- MgZnTl2F6 (Fm-3m): DFT-PBEsol static relative permittivity 18.4
- Cu$_2$Ga$_2$SeS$_3$ (C2, No. 5): DFT-PBEsol (remark: doubtful) static relative permittivity 11.9
- Na$_2$CsNbO$_4$ (I$\bar{4}$2m, No. 121), (001)-plane biaxial strain: -1%: r²SCAN+D3(BJ) static relative permittivity 6.2
- spinel CdGa2O4 (Fd-3m): r²SCAN+D3(BJ) static relative permittivity 10.8